First-principles data

At the r2SCAN level, the neutral Bi vacancy (V_Bi) in Bi1 Nb6 Sb1 [Pm3̄] (supercell of 32 atoms) shows a mean outward displacement of first-shell atoms from the defect site of -0.056 Å and a max. displacement of host atoms of 0.060 Å. According to r2SCAN, a neutral C-on-Mo antisite defect (C_Mo) (site 1 of 2) in C3 Mo1 Si2 [P3m1] (supercell of 48 atoms) has a mean outward displacement of first-shell atoms from the defect site of -0.414 Å and a max. displacement of host atoms of 0.572 Å.